Computed values

[TPSS] wurtzite CdSe, +2.25% shear deformation between [11-20] and [0001]: electron effective mass m* = 0.08 m₀ [experiment: unstrained CdSe (wurtzite, P63mc): electron mass 0.13 m_e (300 K)]
[LDA] SrCuSeF (space group P4/nmm), -0.75% equibiaxial strain in (001): electron effective mass m* = 0.22 m₀
[vdW-DF-cx] thallium aluminum fluoride (TlAlF6) (space group R-3): electron effective mass m* = 0.67 m₀
[rSCAN] lead hafnium manganese oxide (Pb3HfMn2O9) (space group P-3m1) (remark: doubtful): electron effective mass m* = 0.69 m₀